{"formula": "tetragonal CuAl2 (copper dialuminide)", "sg": "No. 140", "case": "Pt dopant on a Cu site, rich conditions defined by equilibrium with the elemental solids or by vacancy formation energies falling to zero, other intermetallic or compound phases disregarded", "xc": "PBEsol on r²SCAN geometries", "remark": "not checked against measurements", "defect formation energy of dissolved Pt, Cu-rich chemical potentials, bulk Pt reference [eV]": -1.67, "defect formation energy of dissolved Pt, Al-rich chemical potentials, bulk Pt reference [eV]": -2.19}
{"formula": "amorphous carbon-doped silicon oxide (SiCOH) with a methyl/Si molar ratio of two thirds (represented by Si27C18O45H54)", "case": "reaction Si-O + NH3 → Si-NH2 + H-O of one molecule with one Si-O bond, one bond selected for low ETS, r = 1.63 Å, CN(attacked Si) = 4 O, CN(leaving O) = 2 Si, θ(Si–O–Si) = 126°", "xc": "r²SCAN on r²SCAN+rVV10 geometries", "remark": "barely checked against measurements; the glass is a bond-switching model; probably about 0.2 eV too low, to judge by coupled cluster on molecules", "ΔE‡ (relative to the separated gas molecule and glass) [eV]": 1.13, "transition-state energy above the molecule's lowest state beside the bond [eV]": 1.34}
{"formula": "an adlayer of AlCl on Mo(111)", "case": "1.2 nm² cell", "xc": "rev-vdW-DF2", "remark": "not checked against measurements; at best metastable in rev-vdW-DF2", "E_ads per adsorbate at 0.8 nm⁻² (average, negative = bound) [eV]": -3.53}
{"formula": "gas-phase dissociative electron attachment e⁻ + GeMe3(NCO) → GeMe3 + NCO⁻", "xc": "B2GP-PLYP-D3(BJ)//ωB97X-D3(BJ)", "remark": "not checked against measurements", "thermochemical threshold at 0 K [eV]": 1.09}
{"formula": "bare a-InGaZnO4", "case": "Si atom (in SiH3; bonded to 3 H, and to O of the surface; one of 2 alike) of reacted Si2H6 (split into H3OSi (with O from the slab, with no bond to the surface) and SiH3 (on O)), at a coverage of 0.86/nm²", "xc": "PBEsol ΔSCF on r²SCAN+rVV10 geometries", "remark": "its lab check passed, but had no case like this; one small patch, and a learned potential made the glass; other products may be lower", "binding energy Eb of the silicon 2p3/2 level with respect to the vacuum level of the surface without adsorbates (calibrated to one measured line) [eV]": 106.88}
{"formula": "an isolated pair of neutral C and Sc atoms", "case": "lowest electronic state found, classical scattering by the repulsive part of the potential, by centre-of-mass energy", "xc": "scalar-relativistic r²SCAN", "remark": "not checked against measurements", "cross section for momentum transfer at an energy of 100 eV [Å²]": 1.91, "cross section for momentum transfer at an energy of 300 eV [Å²]": 1.10, "cross section for momentum transfer at an energy of 1000 eV [Å²]": 0.468, "cross section for momentum transfer at an energy of 3000 eV [Å²]": 0.184}
{"formula": "gaseous NbO⁺", "case": "triplet, cation of: niobium monoxide", "xc": "r²SCAN-D4//ωB97X-D3(BJ)", "remark": "the singlet is spin-contaminated, so the true gap is probably about twice this", "E(singlet) − E(triplet) [eV]": 0.08}
{"formula": "La-doped wurtzite AlN with La on 8.33% of cation sites", "case": "(0001) film, -1% biaxial strain, one Al44La4N48 SQS, single-domain", "xc": "r²SCAN+rVV10", "remark": "not checked against measurements", "stiffness tensor element c11 [GPa]": 351, "stiffness tensor element c12 [GPa]": 150, "stiffness tensor element c13 [GPa]": 111, "stiffness tensor element c33 [GPa]": 358, "stiffness tensor element c44 [GPa]": 94}
{"formula": "α-cristobalite SiO2(101) surface with 4.9 single silanol groups per nm²", "case": "band of the symmetric C-H stretch of CH3 bonded to N (2 modes per cell) at the reacting site after the step O-H* + Mo(NtBu)2(NMe2)2 → O-Mo(NtBu)2(NMe2)* + HNMe2, cell area 1.6 nm²", "xc": "rev-vdW-DF2", "remark": "such values missed their lab check in r2SCAN+rVV10; the product may have lower forms", "harmonic freq. (intensity-weighted avg.) [cm^-1]": 2882}
{"formula": "polar o-phase (Pca21) ZrO2 (001) film with 2 layers of metal ions and vacuum on both sides", "case": "polar axis [001], 2 H2O added to each side of the 27 Å² surface cell, positive and negative refer to the as-cut polarization", "xc": "r²SCAN+rVV10", "remark": "not checked against measurements; the film left that phase as it relaxed, and what it became depends on the search; sensitive to the arrangement of H", "vacuum level of the positively polarized surface relative to the negatively polarized surface [eV]": 0.00}
{"formula": "gas-phase reaction CdBr → Cd + Br", "xc": "a collision-limit estimate on CCSD(T)//PBE0-D3(BJ)", "remark": "not checked against measurements", "upper limit of log10 k∞ (k∞ in s⁻¹) at 200 °C": -0.8, "upper limit of log10 k∞ (k∞ in s⁻¹) at 300 °C": 1.7, "upper limit of log10 k∞ (k∞ in s⁻¹) at 400 °C": 3.5}
{"formula": "gaseous NbMe⁺", "case": "quartet, cation of: methylniobium", "xc": "r²SCAN-D4//ωB97X-D3(BJ)", "remark": "the doublet is spin-contaminated, so the true gap may differ much", "electronic energy of the doublet relative to the quartet [eV]": 0.57}